Simulation summary

crystal & case & method & remark & result \\
\hline
clean (110) surface of tungsten & surface W atom (bonded to 10 W, and to O of the adsorbate; level with the adsorbate-free surface's top heavy atom; one of 5 alike) beside reacted O3 (split into 3 × O (on W)), θ = 0.88 nm⁻² & RPBE ΔSCF on r2SCAN+rVV10 geometries & its lab check passed, but had no case like this; other products may be lower & binding energy E$_b$ of the tungsten 4f7/2 level with respect to the Fermi energy after calibration to one experimental line 31.45 eV; W 4f7/2 binding energy shift relative to the substrate peak 0.06 eV \\
a-HfO$_2$ with an OH site density of 6.7 sites/nm² & reaction O-H* + RuCpEt(CO)2 → O-Ru(C5H5)(CO)2* + C2H6 (RuCpEt(CO)2 = dicarbonyl(cyclopentadienyl)(ethyl)ruthenium), 1.19 nm² supercell & rev-vdW-DF2//r2SCAN+rVV10 & not checked against measurements; one patch of a glass that a learned potential made & adsorbed-product state energy with respect to the isolated reactants -0.89 eV; ΔE$_r$ for non-interacting reactants going to non-interacting products -0.60 eV; product desorption energy 0.29 eV \\
a-InGaZnO$_4$ cooled at a rate of 3 × 10¹² K/s & Zn atom (bonded to 4 O; 2.78 Å from the defect) at an O vacancy holding two H (charge 0; as two H on metals; the missing O was bonded to 2 In, 1 Ga and 1 Zn; nearest metals Ga at 1.7 Å, Zn at 2.0 Å, In at 2.2 Å, In at 2.6 Å and Zn at 3.3 Å) & LAK on r2SCAN geometries & such values missed their lab check; a learned potential made the glass & ⁶⁷Zn quadrupole coupling constant (C_Q) -16.4 MHz \\
amorphous Al2O3 with 7.2 OH per nm² & reaction O-H* + Mo(NtBu)2(NMe2)2 → O-Mo(NtBu)2(NMe2)* + HNMe2 (Mo(NtBu)2(NMe2)2 = bis(tert-butylimido)bis(dimethylamido)molybdenum) at a full inhibitor layer of bis(dimethylamino)dimethylsilane (bound by SiMe2(NMe2)2 + H* → SiC4H12N* + C2H7N; 1.8 per nm²), less one molecule per cell,, 1.11 nm² cell, gas at 10 Pa & transition-state theory on optB88-vdW//r2SCAN+rVV10 & not checked against measurements; crowded by its periodic images; from a constrained structure, not a true saddle; one patch of a glass that a learned potential made; the slab has a lower form; the top may be a constrained point on the way into the layer; with estimated vibrations & Arrhenius activation energy at 250 °C, relative to the adsorbed state 0.86 eV; log k (base 10, k in s⁻¹) for the surface reaction from the adsorbed state at 250 °C 3.8 \\
one Ga atom on free-standing monolayer 1H-MoS2 with one Mo vacancy & - & HSE06+rVV10 on r2SCAN+rVV10 geometries & the same calculation in r2SCAN+rVV10 missed its lab check & depth of the deepest binding site below the free-atom energy (positive if bound) 6.50 eV; most favourable site energy, adatom on the perfect sheet taken as zero -4.99 eV \\
Cu on the Si site at the coincidence interface between tetragonal MoSi$_2$(110) and Ti-terminated TiN(111) & one solute per 0.71 nm² of interface, lattice-matched at 4:9 surface cells with a 0.1° twist, mismatch strain of 0.9% and 0.6% taken up by TiN & r²SCAN & not checked against measurements; an idealized interface, with no sites tried inside the TiN; the conductor would break within itself first & free surface segregation energy, bulk MoSi$_2$ substitutional site → MoSi$_2$ fracture surface (negative when surface-bound) -1.27 eV \\
low quartz (silica) & interstitial Ag atom (Ag$_\text{i}$), spin state with total moment 1 μB for defect charge 0 and 0 μB for defect charge -1, metastable form of the defect at charge -1 & r²SCAN & one charge is never the lowest (negative U); such barriers missed their lab check, and real ones can be far lower & ΔE$_b$ for electron capture, q = 0 (classical, from potential energy curves along the configuration coordinate) 0.03 eV; nonradiative electron capture barrier in the Marcus approximation, charge state 0 before capture 0.02 eV \\
wurtzite ZnO(10-10) (initially clean) at a coverage of 4.5 HBr/nm² & 1.34 nm² surface cell & r2SCAN+rVV10 & - & mean net atomic charge (Bader) of added Br with 2 Zn neighbours -0.55 e; mean Br-Zn bond length for added bromine bonded to 2 Zn 2.532 Å \\
the aqueous oxidation of the Si-Si bond of Si(SiH3)2(OH)-SiH3 (a cluster model of silicon) by H2O2 & no further explicit waters, etchant at 1 mol/L, one-step oxidation & ωB97M-V/C-PCM//B3LYP-D4 & this method missed its lab check; a closed shell was kept, though an open one is lower; probably too high, as this functional overestimates saddles with a long O-O bond & Gibbs energy of the transition state relative to the separated reactants (2 Si-O bonds form, Si-Si breaks, O-O breaks and H transfer, 25 °C) 150.6 kJ/mol \\
gaseous CH3CHC(O)OH & - & ωB97M-V//ωB97X-D3(BJ) & not checked against measurements & ionization energy (adiabatic) 8.45 eV \\
adsorbate-free Ru(0001) & reaction Cl* + H* → HCl (ligand's removal by adsorbed hydrogen; following HCl → Cl* + H*), 1.01 nm² surface cell & rev-vdW-DF2//r2SCAN+rVV10 & not checked against measurements & ΔE$_{rxn}$ (separated products) 2.34 eV; E$_{rxn}$, adsorbed final state, no desorption 1.99 eV; E$_{des}$ of the gaseous product 0.35 eV \\
monoclinic gallium oxide & substitutional Fe on the Ga site (Fe$_\text{Ga}$), most favourable atomic arrangement for each defect charge & r²SCAN & the supercell may bias an open shell's anisotropy; not checked against measurements & formation energy shift per percent of tensile biaxial (001) strain, q = -1, at E$_F$ = E$_V$ -100 meV/%; ∂E$_{form}$/∂ε for [100] uniaxial loading with free lateral relaxation, tensile strain positive, charge -1, Fermi energy at the VBM -16 meV/% \\